When an O atom (bonded to 2 Ga and 1 Zn; 3.40 Å from the defect) at interstitial H (charge -1; as a hydroxyl; nearest metals In at 2.5 Å, In at 2.7 Å, Ga at 2.9 Å, In at 3.0 Å and Ga at 3.0 Å) in a-InGaZnO4 (low density, 5.53 g/cc) is calculated with r2SCAN (remark: not checked against measurements; a learned potential made the glass; it may ionize in a larger cell; metals trap two of the electrons, and in HSE06 such forms are almost never as stable as charge +1; without the cell's charged background, about 0.2 eV higher per unit of positive charge; with the core hole its sign may differ), the initial-state O 1s core-level binding energy shift relative to the O average in the defect-free film is -0.16 eV and the defect-induced initial-state shift in the O 1s binding energy of the same atom is 0.44 eV.